DFT results

| Crystal | Symmetry | Case | Theory | Result |
|---|---|---|---|---|
| Fe2SbTe | P-6m2, No. 187 | uniaxial strain ∥ [0001]: -0.8% | DFT (r2SCAN) | magnetic moment per atom 0.85 μB/atom |
| ordered Hf0.25Ti0.75O2 | Imm2, No. 44 | - | SevenNet-l3i5 (machine-learned potential) | heat of formation -3.13 eV atom⁻¹ |
| ZnHgSSe | R3m | -1% biaxial strain in the (0001) plane | Stillinger-Weber (force field) | E_strained − E_unstrained 1.809 meV/atom; half-trace of the in-plane stress tensor (compression negative) -1.203 GPa |
| Zn6SeTe5 | Cm | - | DFT (PBEsol) | calculated minimum direct band gap 1.047 eV |